DFT results

Compound  System  Theory  Remark  log10 uptake selectivity (rate on Cl-terminated Si over rate on SiO2) at 400 °C
Cl-passivated Si(100)-2×1 surface (one Cl per dimer atom) relative to amorphous SiO2 with 4.1 OH groups per nm²  initial uptake of SiCl4 with no inhibitor, precursor supplied at 10 Pa  transition-state theory on r2SCAN+rVV10 (no better than guessing on published processes)  this method missed its lab check on sticking probabilities; first steps on ideal surfaces, not a film's selectivity; one patch of a glass that a learned potential made; the reference surface relaxed to a lower form; the slab has a lower form; this approach missed its lab check on selectivity  -23.0